Simulation summary

Formula & Symmetry & Method & Rms displacement at 298 K (P, a) [Å] & Rms displacement at 298 K (P, b) [Å] & Rms displacement at 298 K (P, c) [Å] \\
\hline
orthorhombic Al2 P4 Sr3 & Pnnm & r2SCAN+rVV10 & 0.099 & 0.082 & 0.084 \\